Relaxed structures from a DFT study of Mo on Si's site near the interface of amorphous SiO2 on monolayer MoS2

They can include metastable forms and reference structures, such as a clean host or a free molecule. Learned potentials proposed many of the starting structures, and made any amorphous part.

A periodic cell (H16Mo33O172S64Si81, net moment 2 μB), relaxed in HSE06+D3(BJ):
366
Lattice="12.6898 10.9897 0 -12.6898 10.9897 0 0 0 22.2049" pbc="T T T"
S -0.912 2.828 1.47
S 2.26 2.834 1.478
S -5.665 5.559 1.471
S -2.486 5.567 1.488
S 0.677 5.575 1.494
S 3.844 5.563 1.499
S -7.25 8.316 1.46
S -4.073 8.324 1.484
S -0.916 8.308 1.5
S 2.27 8.307 1.536
S 5.426 8.306 1.488
S 8.598 8.312 1.463
S -12.021 11.069 1.459
S -8.844 11.07 1.461
S -5.668 11.065 1.475
S -2.496 11.053 1.483
S 0.67 11.054 1.489
S 3.838 11.055 1.479
S 7.009 11.058 1.47
S 10.185 11.06 1.459
S -7.256 13.813 1.484
S -4.085 13.801 1.477
S -0.914 13.801 1.467
S 2.257 13.803 1.465
S 5.435 13.804 1.466
S 8.608 13.807 1.469
S -5.687 16.539 1.495
S -2.501 16.545 1.465
S 3.846 16.547 1.454
S 0.673 16.552 1.456
S -0.918 19.303 1.46
S 2.257 19.306 1.453
Mo 0.673 1.904 3.004
Mo -4.08 4.644 3.011
Mo -0.912 4.652 3.02
Mo 2.258 4.65 3.033
Mo -5.664 7.396 2.999
Mo -2.504 7.396 3.028
Mo 0.666 7.395 3.043
Mo 3.853 7.386 3.041
Mo 7.027 7.392 3.01
Mo -10.433 10.149 2.991
Mo -7.262 10.15 3.001
Mo -4.09 10.143 3.019
Mo -0.915 10.144 3.03
Mo 5.429 10.149 3.016
Mo 8.601 10.139 2.999
Mo 2.259 10.155 3.035
Mo -8.847 12.894 3.009
Mo -5.671 12.891 3.018
Mo -2.498 12.89 3.014
Mo 0.675 12.894 3.011
Mo 3.846 12.895 3.003
Mo 7.02 12.891 3.006
Mo 10.191 12.889 3.004
Mo -7.263 15.633 3.035
Mo -4.081 15.632 3.012
Mo -0.912 15.643 2.996
Mo 2.26 15.639 2.997
Mo 5.43 15.637 2.999
Mo -2.504 18.381 2.993
Mo 0.673 18.385 2.991
Mo 3.843 18.381 2.984
Mo -0.915 21.136 2.995
S -0.91 2.817 4.532
S -5.673 5.563 4.538
S -7.261 8.302 4.515
S 5.452 8.308 4.543
S 8.612 8.309 4.54
S 10.184 11.049 4.526
S -12.018 11.058 4.535
S -8.854 11.062 4.533
S -2.512 11.059 4.549
S 7.023 11.062 4.545
S -0.907 13.826 4.527
S 2.263 13.814 4.542
S 5.433 13.811 4.541
S 8.609 13.801 4.547
S -2.495 16.557 4.537
S 0.673 16.559 4.534
S 3.844 16.558 4.53
S -0.914 19.3 4.527
S 2.26 19.303 4.523
S 2.256 2.806 4.554
S -2.506 5.557 4.557
S 0.665 5.559 4.574
S 3.846 5.555 4.578
S -4.099 8.31 4.555
S -0.923 8.314 4.573
S 2.262 8.318 4.575
S -5.683 11.057 4.552
S 0.67 11.074 4.566
S 3.849 11.082 4.552
S -7.261 13.794 4.561
S -4.08 13.805 4.555
S -5.66 16.552 4.556
H -7.854 8.892 6.7
H 4.93 8.936 6.707
O -1.568 1.363 7.089
O -1.488 12.396 7.073
H -0.836 6.674 7.255
O -8.123 9.597 7.293
O 4.668 9.67 7.269
H -0.812 17.703 7.263
H 10.77 11.533 7.441
H -1.883 11.6 7.432
O -1.725 3.937 7.699
H -2.513 8.269 7.695
O -3.045 9.078 7.718
O -1.67 14.981 7.674
H -2.452 19.303 7.731
O -1.638 6.612 7.778
O 9.691 9.114 7.759
O -1.605 17.647 7.8
O 0.621 2.695 7.912
O 0.676 13.747 7.916
Si -1.009 2.531 8.044
O -5.549 9.789 7.968
O 7.223 9.879 8.035
Si -0.953 13.578 8.027
Si -7.079 10.071 8.424
Si 5.674 10.128 8.439
Si -1.851 5.245 8.649
Si -4.302 9.082 8.727
O -7.4 11.624 8.727
Si -1.819 16.268 8.651
Si 8.424 9.063 8.758
O 5.327 11.672 8.752
O -9.598 13.098 8.859
O 3.126 13.143 8.892
O 7.998 7.546 9.119
Si 1.538 2.298 9.2
O -3.345 5.328 9.245
O -4.657 7.59 9.235
Si 1.569 13.329 9.215
O -3.314 16.32 9.242
O -7.2 14.108 9.442
Si -8.138 12.807 9.517
O 5.524 14.145 9.49
O -6.016 16.338 9.494
O -1.305 2.179 9.615
O -6.051 5.423 9.551
Si 4.585 12.845 9.55
O -1.273 13.232 9.594
O 0.934 11.905 9.74
O 0.919 0.881 9.758
O -0.688 5.117 9.762
O -7.24 9.237 9.793
O 5.478 9.261 9.782
O -0.672 16.132 9.776
Si -4.627 17.092 9.807
Si -4.628 6.117 9.855
O -3.988 9.96 10.042
O 4.104 5.169 10.236
O 8.757 9.773 10.166
O 1.304 3.434 10.348
Si -7.131 15.48 10.281
Si 5.566 15.506 10.348
O 4.086 16.13 10.343
O 1.673 6.021 10.406
O -1.506 10.767 10.396
Si -0.535 12.057 10.435
O 1.311 14.443 10.38
Si -0.545 1.024 10.464
O 11.202 10.702 10.457
O 1.67 17.026 10.491
Si 0.598 4.85 10.693
O 3.656 7.665 10.717
Si 0.59 15.85 10.734
O 3.675 18.63 10.812
Si 3.15 6.189 11.025
Si 4.529 8.953 11.029
Si -3.012 10.757 11.011
Si -8.157 8.947 11.067
Si 9.706 10.651 11.094
O -3.537 12.294 11.146
O -8.298 12.54 11.104
O 4.417 12.558 11.133
Si 3.142 17.166 11.124
O 9.123 12.171 11.169
O -9.212 10.143 11.31
O 3.487 10.16 11.275
O -4.557 17.064 11.425
O -4.53 6.027 11.467
O -6.826 15.325 11.872
O 5.907 15.337 11.93
O -0.238 1.438 11.999
O -2.095 5.926 12.024
O -0.234 12.443 11.979
O -2.122 16.98 12.028
Si -8.942 11.498 12.149
Si 3.76 11.494 12.146
O -3.506 3.61 12.215
O 0.223 4.978 12.279
O 5.486 8.771 12.326
O -3.533 14.69 12.289
O 0.173 15.961 12.312
Si -3.498 5.228 12.407
O -7.173 8.799 12.35
O -5.675 13.135 12.443
O 7.007 13.106 12.441
Si 8.628 13.089 12.408
Si -4.053 13.162 12.413
Si -3.54 16.318 12.423
O -3.019 10.095 12.493
O 0.749 10.055 12.501
O 0.768 21.039 12.544
O 3.132 5.936 12.632
O 9.733 10.048 12.601
O -10.325 12.118 12.691
O 2.372 12.11 12.677
O 3.104 16.919 12.732
O -0.155 7.59 12.758
O -0.143 18.578 12.784
Si -0.766 6.103 12.916
Si -11.848 11.634 12.904
Si 0.844 11.636 12.873
Si -0.798 17.111 12.936
Si -6.615 14.284 13.079
Si 6.102 14.263 13.112
O -7.911 11.091 13.331
O 4.779 11.062 13.33
Si 0.71 8.753 13.453
Si 5.792 9.809 13.537
Si 0.696 19.744 13.503
Si -6.9 9.845 13.559
O 7.311 10.317 13.55
O -5.384 10.355 13.601
O 2.224 8.2 13.665
O -3.585 12.317 13.732
O -8.005 13.758 13.729
Si -3.818 10.7 13.777
Si 8.863 10.666 13.837
O 9.084 12.287 13.756
O 4.701 13.769 13.761
O 2.202 19.186 13.766
O -3.757 5.527 13.961
Si 2.791 6.718 14.003
O -3.818 16.702 13.957
Si 2.773 17.707 14.103
O -5.804 14.908 14.346
O 0.427 0.862 14.438
O 0.436 11.849 14.409
O 6.939 14.838 14.382
O -1.224 5.956 14.464
O -1.268 16.969 14.48
O 1.623 5.991 14.878
O 4.143 6.81 14.891
O 5.519 9.065 14.928
O 0.097 9.264 14.876
O 0.042 20.262 14.902
O -7.198 9.113 14.955
O 1.626 16.976 15.003
O 4.144 17.82 14.967
Si -2.72 6.008 15.095
O -3.251 10.052 15.123
Si -2.759 17.063 15.127
O 9.35 10.067 15.23
Si -8.597 13.817 15.24
O 2.872 3.846 15.253
Si 4.126 13.83 15.277
O 2.889 14.832 15.309
O -3.294 7.454 15.52
Si 0.312 10.721 15.559
Si 0.27 21.714 15.588
O -3.243 18.485 15.688
Si 4.811 7.937 15.83
O -9.103 12.376 15.755
O 3.622 12.388 15.781
Si -7.866 7.974 15.872
Si -5.895 14.627 15.939
Si 1.842 4.832 15.987
Si 6.844 14.616 15.983
Si 1.856 15.787 16.077
Si -3.382 8.892 16.231
O -7.458 14.362 16.259
O 5.273 14.375 16.29
O -2.766 15.953 16.302
O 0.55 3.961 16.448
O -2.696 5 16.353
Si 9.243 8.942 16.392
O -11.042 10.696 16.425
O 1.682 10.706 16.401
O -5.052 13.298 16.363
O -0.87 11.193 16.504
O 11.771 11.207 16.52
O 7.687 13.309 16.466
O 0.564 14.907 16.541
O 3.666 8.666 16.711
O -5.252 4.881 16.826
O -8.998 8.678 16.793
O -5.307 15.846 16.827
O 5.901 7.346 16.884
O -6.727 7.421 16.9
O -4.78 9.144 17.033
Si -10.017 11.814 16.96
Si 2.71 11.803 16.973
O 7.765 9.131 17.069
O -2.139 8.919 17.238
O 2.457 5.476 17.346
O 2.499 16.387 17.447
Si -3.781 4.89 17.546
O 10.359 9.097 17.499
Si -3.823 15.827 17.518
O -3.044 12.047 17.552
O 1.875 2.027 17.671
O 9.64 12.042 17.749
O 1.914 12.986 17.728
Si 0.631 3.065 17.818
Si -4.3 13.016 17.783
Si 6.648 8.349 17.942
Si -5.952 8.441 17.914
Si -1.491 11.794 17.855
Si 11.225 11.837 17.894
Si 8.421 13.071 17.906
Si 0.649 13.993 17.899
O 3.653 11.025 18.019
O -9.076 11.064 18.039
O -0.73 2.279 18.122
Si 3.854 9.421 18.132
Si -8.75 9.489 18.171
O -0.691 13.16 18.222
O -3.706 14.429 18.316
O 0.39 19.234 18.255
O -3.665 3.515 18.38
O -3.5 6.13 18.51
O -7.144 9.414 18.49
O -3.519 17.022 18.52
O 5.424 9.248 18.562
O -0.006 8.473 18.685
Si -1.509 9.069 18.712
H -5.897 11.705 18.696
Si 2.135 5.256 18.935
H 6.86 11.783 18.885
O -5.323 12.446 18.893
O 1.017 4.072 19.024
O -1.394 10.668 19.025
O 7.365 12.584 19.027
Si 2.224 16.114 19.033
O 2.715 8.845 19.113
O 11.577 10.852 19.146
O 1.025 15.007 19.112
Mo -1.202 19.957 19.054
O 7.396 7.728 19.226
O -5.231 7.853 19.228
O -9.772 8.836 19.259
H 4.035 4.181 19.412
Si 1.509 19.043 19.425
O 1.54 6.579 19.609
Si -3.78 7.237 19.648
Si 1.312 8.174 19.591
H 3.977 14.82 19.551
O 3.49 4.896 19.74
O -2.549 8.297 19.698
O 1.787 17.495 19.75
Si -3.884 18.052 19.709
O 3.556 15.64 19.807
O -2.605 19.013 19.958
O 0.534 19.723 20.587
O 0.913 8.762 21.033
O -3.877 6.6 21.119
O -4.147 17.297 21.11
H -5.016 16.935 21.283
H -4.671 6.127 21.373
H 0.587 19.588 21.538
H 1.554 8.682 21.747

A periodic cell (H16Mo33O172S64Si81, charge -1, net moment 1 μB), relaxed in HSE06+D3(BJ):
366
Lattice="12.6898 10.9897 0 -12.6898 10.9897 0 0 0 22.2049" pbc="T T T"
S 8.506 8.45 1.541
S 6.905 11.202 1.546
S -1.011 2.958 1.565
S 2.155 2.96 1.583
S -5.778 5.7 1.557
S -2.593 5.702 1.569
S 0.573 5.707 1.578
S 3.737 5.693 1.579
S -1.021 8.448 1.573
S 2.163 8.446 1.609
S 5.321 8.444 1.557
S -7.376 8.459 1.568
S -4.187 8.459 1.56
S -12.116 11.2 1.58
S -8.961 11.204 1.586
S -5.786 11.202 1.57
S -2.604 11.193 1.562
S 0.565 11.196 1.564
S 3.732 11.202 1.555
S 10.091 11.195 1.552
S -7.367 13.944 1.579
S -4.192 13.941 1.562
S 8.503 13.945 1.553
S -1.017 13.95 1.552
S 2.151 13.957 1.555
S 5.324 13.953 1.553
S -5.787 16.674 1.568
S -2.599 16.693 1.555
S 0.572 16.711 1.564
S 3.73 16.704 1.563
S -1.011 19.445 1.563
S 2.143 19.472 1.617
Mo 0.567 2.043 3.114
Mo -4.188 4.783 3.094
Mo -1.019 4.791 3.106
Mo 2.153 4.788 3.123
Mo 5.325 4.784 3.117
Mo -5.772 7.534 3.087
Mo -2.61 7.535 3.103
Mo 0.561 7.535 3.118
Mo 3.747 7.523 3.112
Mo 6.925 7.53 3.079
Mo -10.539 10.297 3.14
Mo -7.368 10.29 3.113
Mo -4.197 10.28 3.099
Mo -1.019 10.282 3.106
Mo 2.155 10.294 3.108
Mo 5.322 10.288 3.088
Mo 8.491 10.278 3.078
Mo 11.668 10.284 3.105
Mo -8.95 13.034 3.121
Mo -5.775 13.031 3.11
Mo -2.602 13.03 3.095
Mo 0.57 13.033 3.092
Mo 3.739 13.036 3.088
Mo 6.911 13.032 3.088
Mo 10.083 13.028 3.093
Mo -4.184 15.774 3.094
Mo -1.018 15.786 3.09
Mo 2.152 15.782 3.102
Mo 5.321 15.78 3.094
Mo -2.607 18.526 3.089
Mo 0.563 18.533 3.118
Mo 3.731 18.526 3.111
S -1.025 2.963 4.623
S -5.775 5.702 4.627
S -2.614 5.7 4.636
S -7.352 8.438 4.619
S -4.201 8.447 4.632
S 5.349 8.444 4.606
S -1.028 8.454 4.647
S 2.158 8.458 4.647
S 8.495 8.45 4.618
S -5.774 11.2 4.646
S -2.616 11.196 4.626
S 0.568 11.209 4.64
S 3.745 11.215 4.63
S 6.911 11.199 4.622
S 10.059 11.188 4.614
S -4.179 13.947 4.639
S 2.156 13.945 4.631
S 5.326 13.947 4.628
S 8.497 13.941 4.631
S -1.012 13.962 4.607
S -5.763 16.698 4.633
S -2.605 16.696 4.627
S 0.561 16.692 4.644
S 3.739 16.689 4.64
S -1.034 19.443 4.642
S 2.151 2.956 4.657
S 0.558 5.705 4.657
S 3.744 5.701 4.658
S -12.138 11.207 4.66
S -8.944 11.211 4.663
S -7.356 13.945 4.656
S 2.15 19.442 4.666
H 4.833 8.935 6.737
H -7.936 8.831 6.787
O -1.505 1.341 7.086
O -1.331 12.388 7.11
H -0.781 6.652 7.276
O 4.592 9.644 7.339
H -0.786 17.712 7.282
O -8.191 9.493 7.435
H 10.751 11.553 7.44
H -2.042 11.796 7.355
O -1.717 3.925 7.706
H -2.507 8.217 7.683
O -3.062 9.011 7.673
O 9.663 9.069 7.708
O -1.645 15.008 7.704
H -2.455 19.274 7.711
O -1.585 6.6 7.798
O -1.565 17.669 7.841
O 0.647 2.705 7.905
O -5.566 9.717 7.917
O 0.727 13.811 7.943
Si -0.979 2.526 8.039
O 7.192 9.82 7.987
Si -0.896 13.62 8.05
Si -7.065 10.043 8.444
Si 5.663 10.104 8.447
Si -1.823 5.233 8.659
Si 8.41 9.038 8.722
Si -4.3 9.065 8.7
O -7.362 11.618 8.655
O 5.354 11.659 8.743
Si -1.779 16.29 8.692
O -9.57 13.076 8.833
O 3.166 13.159 8.902
O 8.002 7.533 9.148
Si 1.567 2.276 9.181
O -3.317 5.338 9.25
Si 1.612 13.356 9.236
O -4.631 7.603 9.305
O -3.268 16.339 9.294
O -7.176 14.088 9.418
Si -8.104 12.78 9.475
O 5.583 14.118 9.494
O -5.964 16.301 9.511
O -1.279 2.159 9.603
O -6.018 5.419 9.56
Si 4.623 12.833 9.551
O -1.238 13.273 9.612
O 0.941 0.855 9.717
O 0.961 11.929 9.732
O -0.663 5.076 9.769
O 5.518 9.264 9.813
O -0.621 16.149 9.804
Si -4.598 17.085 9.848
Si -4.597 6.113 9.883
O -7.128 9.318 9.882
O -3.977 10.038 9.945
O 8.759 9.801 10.096
O 4.14 5.159 10.195
O 1.342 3.399 10.344
Si -7.104 15.453 10.27
Si 5.607 15.483 10.347
O 4.115 16.079 10.328
Si -0.52 0.99 10.434
O 1.698 5.986 10.384
O 11.228 10.667 10.419
O -1.496 10.792 10.367
Si -0.511 12.071 10.424
O 1.357 14.456 10.415
O 1.719 17.038 10.516
Si 0.631 4.812 10.69
O 3.662 7.65 10.667
O 3.797 18.59 10.732
Si 0.635 15.865 10.769
Si 3.179 6.169 10.99
Si 4.533 8.929 11.026
Si 9.726 10.632 11.047
Si -3.011 10.789 10.961
Si -8.095 8.922 11.091
O 9.184 12.165 11.128
O -3.519 12.329 11.129
O -8.249 12.472 11.054
O 4.444 12.529 11.127
Si 3.212 17.157 11.105
O -9.192 10.081 11.328
O 3.492 10.139 11.26
O -4.495 5.994 11.492
O -4.546 17.066 11.467
O -6.83 15.29 11.862
O 5.946 15.321 11.928
O -0.21 1.406 11.966
O -2.056 5.894 12.027
O -0.212 12.426 11.974
Si -8.907 11.462 12.119
Si 3.777 11.469 12.137
O -2.106 16.95 12.065
O -3.454 3.579 12.207
O 0.264 4.941 12.275
O 5.46 8.712 12.337
O -3.54 14.696 12.344
O 0.206 15.966 12.341
Si -3.454 5.192 12.42
O -7.161 8.748 12.406
O -3.05 10.085 12.422
O -5.662 13.113 12.448
O 7.051 13.08 12.368
Si 8.671 13.059 12.374
Si -4.041 13.16 12.42
O 0.775 10.028 12.475
O 9.717 10.008 12.543
Si -3.534 16.325 12.48
O 0.806 21.017 12.502
O 3.177 5.911 12.595
O -10.29 12.108 12.623
O -0.115 7.555 12.726
O 2.389 12.09 12.665
O 3.206 16.941 12.713
O -0.141 18.57 12.777
Si -0.722 6.07 12.913
Si -11.806 11.612 12.863
Si 0.863 11.609 12.859
Si -0.784 17.103 12.972
Si 6.161 14.219 13.084
Si -6.615 14.257 13.077
O 4.782 11.018 13.321
O -7.874 11.08 13.306
Si 0.751 8.719 13.419
Si 5.782 9.757 13.54
O 7.301 10.264 13.521
Si 0.715 19.733 13.478
O 2.267 8.168 13.62
Si -6.89 9.825 13.592
O -5.365 10.314 13.639
Si -3.796 10.672 13.747
O 9.089 12.237 13.717
O -3.563 12.288 13.714
O -8.004 13.718 13.713
O 4.773 13.695 13.723
O 2.217 19.166 13.743
Si 8.856 10.617 13.794
O -3.701 5.474 13.977
Si 2.823 6.683 13.97
O -3.802 16.738 14.009
Si 2.811 17.699 14.086
O -5.816 14.897 14.342
O 0.501 0.857 14.396
O 0.444 11.806 14.392
O 7.012 14.766 14.355
O -1.174 5.931 14.462
O -1.255 16.974 14.516
O 1.64 5.959 14.826
O 0.142 9.213 14.847
O 4.158 6.758 14.88
O 5.49 9.024 14.93
O 1.663 16.908 14.923
O 0.055 20.269 14.857
O -7.234 9.144 14.998
O 4.153 17.834 14.987
Si -2.667 5.986 15.102
O -3.162 10.02 15.062
O 2.904 3.833 15.239
O 9.349 10.014 15.174
Si -8.603 13.76 15.227
Si 4.179 13.784 15.23
O 2.894 14.721 15.156
Si -2.738 17.075 15.192
O -3.241 7.441 15.485
Si 0.384 10.663 15.534
Si 0.244 21.724 15.546
O -9.152 12.327 15.715
Si 4.814 7.879 15.838
O 3.733 12.344 15.786
O -3.194 18.485 15.799
Si 1.847 4.807 15.95
Si -7.882 7.985 15.914
Si -5.892 14.562 15.93
Si 6.889 14.589 15.964
Si 1.902 15.691 15.966
Si -3.33 8.881 16.191
O 5.302 14.395 16.232
O 1.796 10.64 16.296
O 11.66 11.227 16.349
O -5.038 13.222 16.293
O -7.45 14.265 16.25
O -2.768 15.935 16.337
O 0.551 3.934 16.383
O -2.642 5.015 16.386
Si 9.183 8.976 16.412
O 0.6 14.835 16.445
O -11.126 10.711 16.472
O -0.752 11.109 16.536
O 7.717 13.292 16.489
O 3.665 8.584 16.734
O -5.209 4.871 16.783
O -5.308 15.757 16.846
O 5.903 7.28 16.884
O -6.706 7.437 16.905
O -9.003 8.664 16.856
O 7.637 9.157 16.927
Si 2.776 11.746 16.934
O -4.74 9.15 16.955
Si -10.046 11.799 16.962
O -2.115 8.899 17.23
O 2.429 5.467 17.316
O 2.634 16.224 17.303
O -2.98 11.988 17.422
Si -3.76 4.891 17.55
Si -3.824 15.738 17.549
O 10.111 9.258 17.642
O 1.911 2.066 17.652
Si -4.27 12.903 17.697
O 1.925 12.908 17.655
O -0.26 18.901 17.686
Si 0.613 3.042 17.763
Si 11.255 11.747 17.829
Si -1.442 11.767 17.823
O 9.664 12.024 17.82
Si 0.692 13.957 17.829
Si 6.66 8.323 17.907
Si -5.914 8.493 17.868
Si 8.458 13.061 17.935
O -0.725 2.223 18.026
O 3.679 10.963 18.01
O -9.093 11.066 18.031
Si 3.864 9.359 18.145
Si -8.714 9.505 18.219
O -0.661 13.144 18.176
O -3.697 14.302 18.276
O -3.648 3.522 18.388
O -7.069 9.52 18.4
O -3.524 6.132 18.525
O 5.423 9.162 18.588
H -5.888 11.564 18.554
O -3.561 16.854 18.634
O 0.012 8.477 18.68
Si -1.493 9.067 18.706
O -5.266 12.256 18.786
Mo -1.06 19.779 18.837
Si 2.093 5.227 18.9
O 11.811 10.734 18.941
Si 2.291 16.108 18.894
O 0.944 4.075 18.968
O -1.397 10.666 19.022
H 6.987 11.737 18.988
O 1.098 14.983 19.011
O 7.528 7.764 19.132
O 2.719 8.82 19.141
O 7.38 12.608 19.053
O -5.199 7.927 19.195
H 3.942 4.077 19.387
O -9.563 8.861 19.407
O 1.823 17.518 19.44
H 4.059 14.856 19.46
O 1.531 6.553 19.595
Si -3.782 7.264 19.643
Si 1.312 8.148 19.599
O 3.437 4.824 19.706
O -2.521 8.289 19.696
O 3.605 15.655 19.727
Si -3.796 18.044 19.703
O -2.441 18.874 19.895
Si 1.914 18.988 20.137
O 0.471 19.661 20.146
O 0.893 8.711 21.046
O -3.919 6.662 21.127
O -4.183 17.453 21.165
H -5.077 17.132 21.277
H -4.732 6.217 21.372
H 2.438 18.768 21.482
H 1.524 8.648 21.77
